First-principles data

protolytic equilibrium [HfF(OH)3(H2O)3] ⇌ [HfF(OH)4(H2O)2]⁻ + H⁺ in aqueous medium | PBE0-D3(BJ)/SMD//B3LYP-D4 with 12 explicit outer waters (remark: the same calculation in ωB97M-V/SMD missed its lab check; the method's mean absolute error on like measurements is 2.2 log units) | −log K_a at 25 °C: 7.8
single adatom of Co on the Ru(0001) substrate capped with one pseudomorphic Ag layer | transition-state theory on RPBE with r2SCAN+rVV10's prefactor (remark: not checked against measurements; the added element's arrangement is assumed; only a scale, as the barrier is under 3 kT) | adatom hop rate per path along the easy diffusion direction at 25 °C: 6.1e+11 s⁻¹ | adatom hop rate per path along the easy diffusion direction at 100 °C: 7.7e+11 s⁻¹ | adatom hop rate per path along the easy diffusion direction at 250 °C: 1e+12 s⁻¹ | adatom hop rate per path along the easy diffusion direction at 400 °C: 1.2e+12 s⁻¹
cubic diamond (C), aluminum at a substitutional site (Al_C), charge +1, spin 1, about C3v symmetry, nucleus: C with 4 C at 1.54 to 1.56 Å, 2.53 Å from the atom with the most spin, mean of 3 alike | PBEsol on HSE06 geometries (remark: probably depends on the cell's size) | isotropic ¹³C hyperfine coupling constant: 0.62 MHz | ¹³C anisotropic hyperfine parameter b (A∥ = a + 2b): 0.61 MHz | Voronoi spin population of the atom: 0.009 electrons
CO adlayer on the Co(0001) surface, 0.85 nm² of surface per periodic cell | rev-vdW-DF2 (remark: not checked against measurements; the surface itself rearranges; a forced packing, past saturation) | integral adsorption energy per adsorbate at 16.5 nm⁻² (negative if bound): -1.09 eV
OH/H-terminated GaAs(110), with one OH per surface Ga and one H per surface As, reaction O-H* + HfCl4 → O-HfCl3* + HCl (first ligand exchange), cell cross-section 1.35 nm² parallel to the surface | transition-state theory on HSE06-D3(BJ)//r2SCAN+rVV10 (remark: r2SCAN+rVV10 missed its lab check on barriers; the products lie above the transition state) | log10(k/s⁻¹) from the adsorbed state at 100 °C: 6.4 | log10(k/s⁻¹) from the adsorbed state at 200 °C: 7.8 | log10(k/s⁻¹) from the adsorbed state at 300 °C: 8.7 | log10(k/s⁻¹) from the adsorbed state at 400 °C: 9.3
P21/c-phase ZrO2 with 12.5% of cation sites Al, 6.25% of cation sites Ti and 3.12% of O sites vacant to compensate charge, fully relaxed Zr26Al4Ti2O62 supercell, one special quasi-random structure | r2SCAN | average low-frequency dielectric constant at constant strain: 20.5 | lowest principal static dielectric constant at constant strain: 16.9 | intermediate principal value of the clamped static dielectric tensor: 20.2 | highest principal static k value at fixed strain: 24.5
a-In–Ga–Zn–O with cation ratio In:Ga:Zn = 4:1:1, O atom (bonded to 2 In and 2 Zn; 2.93 Å from the defect) at an O vacancy holding one H (charge +1; as H on metal; the missing O was bonded to 3 In and 1 Zn; nearest metals In at 2.0 Å, In at 2.2 Å, Zn at 2.3 Å, In at 2.4 Å and Zn at 3.2 Å) | LAK on r2SCAN geometries (remark: such values missed their lab check; a learned potential made the glass; the sign means little, as η is near 1) | nuclear quadrupole coupling constant C_Q of ¹⁷O: -2.43 MHz
H2 adsorbed on hydroxylated wurtzite ZnO(10-10), with 3.0 terminal OH, 3.0 bridging OH and 3.0 H2O per nm², adsorbed without dissociation, 0.75/nm² | r2SCAN+rVV10 | closest nonbonded contact between adsorbate H and surface Zn: 3.12 Å | largest-magnitude change in H-H bond length on adsorption (signed): 0.005 Å